Calculated properties

At the r²SCAN level, Sc2MgAl (space group P4/mmm) shows a ⟨ε_2^inter⟩ (800–2500 nm) of 28. At the r²SCAN level, Y4Ni2InSi4 (space group C2/m) shows a ⟨ε_2^inter⟩ (800–2500 nm) of 25. At the r²SCAN level, Au5GaSb (space group P4/mmm) shows a ⟨ε_2^inter⟩ (800–2500 nm) of 59. At the r²SCAN level, TiNbSi2P2 (space group P4mm) shows a ⟨ε_2^inter⟩ (800–2500 nm) of 16. At the r²SCAN level, MgIr4 (space group I4/m) shows a ⟨ε_2^inter⟩ (800–2500 nm) of 71. At the r²SCAN level, TaFeGa (space group Imma) shows a ⟨ε_2^inter⟩ (800–2500 nm) of 37. At the r²SCAN level, KIrPtGe2 (space group I-4m2) shows a ⟨ε_2^inter⟩ (800–2500 nm) of 8.4. At the r²SCAN level, Mg2Au8Al (space group Immm) shows a ⟨ε_2^inter⟩ (800–2500 nm) of 48. According to r²SCAN, Ba2Zn4AlGe3 (space group P-4m2) has a ⟨ε_2^inter⟩ (800–2500 nm) of 19. According to r²SCAN, Ca4Zn2Ga (space group R-3m) has a ⟨ε_2^inter⟩ (800–2500 nm) of 41. At the r²SCAN level, V5B2P (space group I4/mcm) shows a ⟨ε_2^inter⟩ (800–2500 nm) of 46. According to r²SCAN, TiCrSi (space group P-62m) has a ⟨ε_2^inter⟩ (800–2500 nm) of 29. According to r²SCAN, Mg3PdGa3Si2 (space group P-62m) has a ⟨ε_2^inter⟩ (800–2500 nm) of 28. At the r²SCAN level, BaCaGa2 (space group Cmcm) shows a ⟨ε_2^inter⟩ (800–2500 nm) of 21. At the r²SCAN level, BaCu6As2 (space group P4/mmm) shows a ⟨ε_2^inter⟩ (800–2500 nm) of 16. At the r²SCAN level, Pd2TiSb (space group P4/mmm) shows a ⟨ε_2^inter⟩ (800–2500 nm) of 36. At the r²SCAN level, Cu9Au2Zn (space group P4/mmm) shows a ⟨ε_2^inter⟩ (800–2500 nm) of 17. At the r²SCAN level, La3Ag4Sn2Ge2 (space group Immm) shows a ⟨ε_2^inter⟩ (800–2500 nm) of 19. At the r²SCAN level, LaMgSi (space group I4/mmm) shows a ⟨ε_2^inter⟩ (800–2500 nm) of 24. According to r²SCAN+rVV10, La4Zn3Sb8 (space group I-42m) has a ⟨ε_2^inter⟩ (800–2500 nm) of 12. At the r²SCAN level, IrPtGe2 (space group P21/m) shows a ⟨ε_2^inter⟩ (800–2500 nm) of 14. According to r²SCAN, Y8P3NSe4 (space group R-3m) has a ⟨ε_2^inter⟩ (800–2500 nm) of 9.3. According to r²SCAN, Ba2AgAl3Sn4 (space group P-4m2) has a ⟨ε_2^inter⟩ (800–2500 nm) of 19. According to r²SCAN, TiRh3Ge2 (space group P63/mmc) has a ⟨ε_2^inter⟩ (800–2500 nm) of 25. At the r²SCAN level, Hf3Cu4Si4 (space group Immm) shows a ⟨ε_2^inter⟩ (800–2500 nm) of 23. At the r²SCAN level, SrRh2Ga2B (space group P4/mmm) shows a ⟨ε_2^inter⟩ (800–2500 nm) of 23. At the r²SCAN level, SrZn4Sn3 (space group P4/mmm) shows a ⟨ε_2^inter⟩ (800–2500 nm) of 37. At the r²SCAN level, Sc2RuAg2 (space group I4/mmm) shows a ⟨ε_2^inter⟩ (800–2500 nm) of 33. At the r²SCAN level, Sr2AgAu3As4 (space group P-4m2) shows a ⟨ε_2^inter⟩ (800–2500 nm) of 18. At the r²SCAN level, ScPd6Zn (space group P4/mmm) shows a ⟨ε_2^inter⟩ (800–2500 nm) of 32. At the r²SCAN level, GdRu2Ge2 (space group I4/mmm) shows a ⟨ε_2^inter⟩ (800–2500 nm) of 18. According to r²SCAN, Sc7Co2S2 (space group Imm2) has a ⟨ε_2^inter⟩ (800–2500 nm) of 32.